First-principles data

We ran DFT (r2SCAN) on the (100) surface plane of Fe₃Ni₇ (space group C2/m, #12) (12.4 Å film) and found that its electronic DOS in a window of about ±0.2 eV centered on the Fermi energy is 0.693 states/eV per atom, its DOS spin polarization near EF is -54.24 % and its largest on-site spin moment is 3.362 Bohr magnetons. We ran BEEF-vdW on Ca₂Sn₂AsP (space group P4mm, #99) and found that its electronic DOS in a window of about ±0.2 eV centered on the Fermi energy is 0.239 states/eV per atom. When the (001) surface of LaRuIn4 (space group Pmma) (7.4 Å film) is calculated with DFT (r2SCAN), the electronic DOS in a window of about ±0.2 eV centered on the Fermi energy is 0.728 states/eV per atom. We ran BEEF-vdW on a film, in (10-10) orientation, of Mg₂Ir₃Sb (about 8 Å thick (on the ordered crystal's own axes)) and found that its electronic DOS in a window of about ±0.2 eV centered on the Fermi energy is 0.660 states/eV per atom. We ran r2SCAN+SOC on the (110) surface plane of Y₃Au₂Zn (space group P4/mmm, #123) (5.0 Å film) and found that its electronic DOS in a window of about ±0.2 eV centered on the Fermi energy is 0.949 states/eV per atom. When an ultrathin sheet of MnCoSe₂ (space group P-4m2, #115) (2 layers) is calculated with rVV10 (remark: doubtful), the electronic DOS in a window of about ±0.2 eV centered on the Fermi energy is 0.920 states/eV per atom, the DOS spin polarization near EF is -10.65 % and the largest on-site spin moment is 2.502 Bohr magnetons. We ran vdW-DF-C09 on HfPdCu (space group P4/mmm, #123) and found that its electronic DOS in a window of about ±0.2 eV centered on the Fermi energy is 0.474 states/eV per atom. When IrNi5Zn4 (space group P4/mmm) is calculated with DFT (r2SCAN), the electronic DOS in a window of about ±0.2 eV centered on the Fermi energy is 0.594 states/eV per atom. We ran DFT (PBEsol) on the (010) surface plane of Y₂FeC₂ (space group C2/m, #12) (10.0 Å film) and found that its electronic DOS in a window of about ±0.2 eV centered on the Fermi energy is 0.597 states/eV per atom, its DOS spin polarization near EF is 21.50 % and its largest on-site spin moment is 0.652 Bohr magnetons. When a film, in (001) orientation, of Mo (about 8 Å thick, with W for the outermost Mo) is calculated with hybrid DFT (HSE06), the electronic DOS in a window of about ±0.2 eV centered on the Fermi energy is 0.619 states/eV per atom. When the (10-11) surface plane of MgNi₆Ga₈ (space group R-3, #148) (11.2 Å film) is calculated with DFT (r2SCAN), the electronic DOS in a window of about ±0.2 eV centered on the Fermi energy is 0.353 states/eV per atom. We ran rVV10 on the (110) surface of Pd8Te (space group I4/mmm) (11.7 Å film) and found that its electronic DOS in a window of about ±0.2 eV centered on the Fermi energy is 1.135 states/eV per atom. When a sheet of VSiTe (space group P4/nmm) (2 layers) is calculated with DFT (r2SCAN), the electronic DOS in a window of about ±0.2 eV centered on the Fermi energy is 0.563 states/eV per atom. When a (001) film of Zn3In (about 8 Å thick, with Al for the outermost In) is calculated with DFT (PBEsol), the electronic DOS in a window of about ±0.2 eV centered on the Fermi energy is 0.339 states/eV per atom. When the (101) surface plane of Mo₂Pd₃ (space group I4/mmm, #139) (8.1 Å film) is calculated with vdW-DF3-opt2, the electronic DOS in a window of about ±0.2 eV centered on the Fermi energy is 1.092 states/eV per atom. We ran HSE06+D3(BJ) on NiSeS (space group R-3m, #166) and found that its electronic DOS in a window of about ±0.2 eV centered on the Fermi energy is 0.364 states/eV per atom. When the (010) surface plane of Hf₃Ti₂TaN₆ (space group C2/m, #12) (4.7 Å film) is calculated with DFT (PBEsol), the electronic DOS in a window of about ±0.2 eV centered on the Fermi energy is 0.615 states/eV per atom. We ran hybrid DFT (HSE06) on the (100) surface plane of YFeIrSi₂ (space group I-4m2, #119) (4.0 Å film) and found that its electronic DOS in a window of about ±0.2 eV centered on the Fermi energy is 0.487 states/eV per atom, its DOS spin polarization near EF is -16.26 % and its largest on-site spin moment is 3.039 Bohr magnetons. We ran vdW-DF-C09 on the (11-20) surface of RhCo3Ni2 (space group P3m1) (6.3 Å film) and found that its electronic DOS in a window of about ±0.2 eV centered on the Fermi energy is 1.486 states/eV per atom, its DOS spin polarization near EF is -53.27 % and its largest on-site spin moment is 1.913 Bohr magnetons. We ran r2SCAN+D3(BJ) on the (010) surface plane of Ca₂Ga₃Al (space group Cm, #8) (6.7 Å film) (remark: doubtful) and found that its electronic DOS in a window of about ±0.2 eV centered on the Fermi energy is 0.486 states/eV per atom. When Mg₆Si₂N (space group Fm-3m, #225) is calculated with DFT (r2SCAN), the electronic DOS in a window of about ±0.2 eV centered on the Fermi energy is 0.405 states/eV per atom. We ran DFT (PBEsol) on the (110) surface plane of Ba₂LuWO₆ (space group Fm-3m, #225) (8.8 Å film) and found that its electronic DOS in a window of about ±0.2 eV centered on the Fermi energy is 0.476 states/eV per atom. We ran r2SCAN+rVV10 on CaCoSi (space group P4/nmm, #129) and found that its electronic DOS in a window of about ±0.2 eV centered on the Fermi energy is 0.525 states/eV per atom. We ran DFT (PBEsol) on SrPtZn (space group P-62m, #189) and found that its electronic DOS in a window of about ±0.2 eV centered on the Fermi energy is 0.266 states/eV per atom, its polycrystalline shear modulus in the Voigt-Reuss-Hill approximation is 27.69 GPa, its Hill-averaged Young's modulus is 73.61 GPa, its stiffness matrix element C11 is 89.58 GPa, its stiffness matrix element C12 is 54.32 GPa and its stiffness matrix element C13 is 61.28 GPa.